DFT results

AgAlO₄Si (I-4)
functional: DFT (r2SCAN)
effective mass of electrons: 0.46 mₑ

AsBrSe (P3m1)
functional: r2SCAN+D3(BJ)
effective mass of electrons: 0.44 mₑ

Cs2NbO3F (I4mm)
functional: r2SCAN+D3(BJ)-ATM
effective mass of electrons: 0.48 mₑ

InN₂Sc (Pmma)
functional: SCAN+rVV10
effective mass of electrons: 0.25 mₑ

Al₂PoS₄ (I4/m)
functional: DFT (PBEsol)
remark: doubtful
effective mass of electrons: 0.41 mₑ

Cu₂HgI₄ (P-42m)
functional: GFN1-xTB (tight binding)
remark: doubtful
effective mass of electrons: 0.23 mₑ

CaO₇Sn₂Zr (C2)
functional: DFT (r2SCAN)
effective mass of electrons: 0.49 mₑ

ScAgO2 (P63/mmc), -1% biaxial strain in the (0001) plane
functional: DFT (r2SCAN)
effective mass of electrons: 0.58 mₑ

BiCa₂O₆Sc (R-3)
functional: optPBE-vdW
effective mass of electrons: 0.84 mₑ

AsPRh₂Zr₂ (P-4m2)
functional: optB88-vdW
effective mass of electrons: 0.39 mₑ

H₄PtSr₂ (I4/mmm)
functional: vdW-DF3-opt1
effective mass of electrons: 0.39 mₑ

Br₃ISr₂ (P-4m2)
functional: TASK
remark: doubtful
effective mass of electrons: 0.67 mₑ